Computed values

| compound | symmetry | system | functional | remark | result | expt. |
|---|---|---|---|---|---|---|
| In3GaP3As | R3m | neutral phosphorus antisite on the gallium site, supercell size: 32 atoms | PBEsol | - | theoretical HOMO-LUMO gap 0.000 eV | - |
| HfTiGe2Si2 | C2 | (100) surface, 6.6 Å film | PBE | - | WF 4.14 eV | - |
| FeCoB | Fmmm | - | PBEsol | - | a 4.130 angstrom; unit cell dimension b 6.944 angstrom; unit-cell edge length c 7.129 angstrom; mass per unit volume 8.161 g/cc; nearest-neighbor distance averaged over all atoms 2.105 angstrom; shortest interatomic distance 2.065 angstrom | - |
| 4H-SiC | - | neutral silicon antisite on the carbon site (site 2 of 2), supercell size: 32 atoms | PBE+rVV10L | - | theoretical largest energy gap near the Fermi level 0.468 eV; theoretical HOMO-LUMO gap 0.468 eV | undoped SiC (4H, P63mc): band gap 3.3 eV (indirect) |
| HfSSe | P3m1 | 2D sheet, 3L | PBE | - | electron effective mass m* 0.39 m_0 | - |
| Ru3Cu4Al3 | Pm | palladium substitutional on copper (next to 2 Al, 5 Cu and 5 Ru), with 12.5% palladium | r2SCAN | - | a 4.807 angstrom; unit cell dimension b 4.221 angstrom; unit-cell edge length c 6.703 angstrom; average nearest-neighbor distance at the 12-coordinate dopant site 2.672 angstrom; per-atom volume change ΔV/V0 1.757 % | - |
| ordered Al0.25In0.75Se | - | 2D sheet | rev-vdW-DF2 | - | conduction band minimum below the vacuum level 3.91 eV | - |
| chalcopyrite NaPN2 | - | (110)-oriented surface, film 7.0 angstroms in thickness | HSE06+D3(BJ)-ATM | - | conduction band minimum below the vacuum level 1.78 eV | - |
| ordered Mg0.25Zn0.75F2 | Immm | neutral zinc vacancy (site 1 of 2), supercell size: 36 atoms | PBEsol | - | net magnetic moment of the simulation cell (spin only) 2 μB; largest local spin magnetic moment μ_spin 0.186 μB | - |
| MgCu3 | R-3m | (11-20)-oriented surface, film 6.8 angstroms in thickness | revPBE | doubtful: it includes the strain energy of another functional's geometry | surface energy per unit area 1.07 J/m2 | - |
| Mg2SnO4 | Pbam | (010)-oriented surface, film 14.7 angstroms in thickness | PBE | - | theoretical min. direct gap 3.132 eV | - |
| anatase-type ZrO2 | I4_1/amd | (110)-oriented surface, film 4.2 angstroms in thickness | HSE06@PBE | - | E_vac − E_VBM 6.52 eV | - |